{"formula": "a-SiO2 with an OH site density of 4.1 sites/nm²", "case": "tricarbonyl(2,3-dimethylbutadiene)ruthenium adsorbed on a full inhibitor layer of trimethoxy(propyl)silane (bound by Si(nPr)(OMe)3 + H* → SiC5H13O2* + CH4O; 2.8 per nm²), less one molecule per cell,, 1.45 nm² periodic slab model", "xc": "transition-state theory on optB88-vdW//r²SCAN+rVV10", "remark": "not checked against measurements; one patch of a glass that a learned potential made; the slab has a lower form; with estimated vibrations", "Arrhenius activation energy of molecular desorption at 250 °C [eV]": 1.07, "log10 of the molecular desorption rate constant in s⁻¹ at 150 °C": 5.7, "log10 of the molecular desorption rate constant in s⁻¹ at 250 °C": 8.1, "log10 of the molecular desorption rate constant in s⁻¹ at 350 °C": 9.8}
{"formula": "amorphous InGaZnO4 of low density (5.24 g/cm³)", "case": "Ga atom (bonded to 4 O; 2.54 Å from the defect) at interstitial H (charge -1; as a hydroxyl; nearest metals Ga at 2.5 Å, In at 2.8 Å, Zn at 3.1 Å, Ga at 3.2 Å and Zn at 5.4 Å)", "xc": "LAK on r²SCAN geometries", "remark": "such values missed their lab check; a learned potential made the glass; it may ionize in a larger cell; metals trap two of the electrons, and in HSE06 such forms are almost never as stable as charge +1; includes a lasting rearrangement of the glass", "⁷¹Ga QCC (C_Q) [MHz]": 17.4}
{"formula": "bare Ru(0001)", "case": "Pt atom (in C9H15Pt; bonded to 8 C) of the adsorbed product of the step Pt(MeCp)Me3 → C9H15Pt* + H* (Pt(MeCp)Me3 dissociates at a C-H bond of the ring's methyl), coverage 0.99 per nm²", "xc": "r²SCAN ΔSCF on r²SCAN+rVV10 geometries", "remark": "not checked against measurements; the product may have lower forms; less sure for a transition metal in a compound", "initial-state part of the Pt 4f7/2 shift (relative to Pt bonded to 8 C in gaseous Pt(MeCp)Me3, after adding the adsorbate-free surface's work function) [eV]": 1.92}
{"formula": "Si(100)-(2×1)-H phase with all dimers doubly occupied as H–Si–Si–H", "case": "band of the antisymmetric C-H stretch of CH3 bonded to C (2 modes per cell) at the reacting site after the step Si-H* + Hf(NEtMe)4 → Si-NEtMe* + HfH(NEtMe)3, slab model with a cell area of 1.2 nm²", "xc": "rev-vdW-DF2", "remark": "not checked against measurements; the product may have lower forms", "absolute IR intensity A per cell (E-field perpendicular to the surface) [km/mol]": 8.8}
{"formula": "Ru adatom on pseudomorphic 2 ML W/Mo(110)", "xc": "r²SCAN+rVV10", "remark": "not checked against measurements; the added element's arrangement is assumed", "lowest-barrier direction's hop activation energy [eV]": 0.870}
{"formula": "V⁺ + OH + 2e⁻ product channel in the electron ionization of gas-phase V(OH)", "xc": "B2GP-PLYP-D3(BJ)//ωB97X-D3(BJ)", "remark": "not checked against measurements", "thermochemical onset at 0 K [eV]": 10.93}
{"formula": "M-phase (P21/c) HfO2 (100) film with 6 layers of metal ions and vacuum on both sides", "case": "pristine surfaces, ε_biaxial = +1.5%", "xc": "r²SCAN+rVV10", "remark": "this method missed its lab check", "cation interlayer relaxation Δd_1,2 vs. bulk (counted from the surface inward, top and bottom averaged) [%]": -2.5, "cation interlayer relaxation Δd_2,3 vs. bulk (counted from the surface inward, top and bottom averaged) [%]": 0.1, "cation interlayer relaxation Δd_3,4 vs. bulk (counted from the surface inward, top and bottom averaged) [%]": -0.3}